Simulation summary

Li₃Co₃TaO₇ (R3) was studied in HSE06, where its volume equals 9.4 A^3/atom.
GdFe₁₅InSi₁₅O₄₈ (P1) was studied in r2SCAN+U, where its volume equals 11.2 A^3/atom.
TiTa₂O₇ (C2/c) was studied in r²SCAN, where its volume equals 11.4 A^3/atom.
Within r²SCAN, monoclinic AlNbO4 (C2/m) is found to have a volume of 11.8 A^3/atom.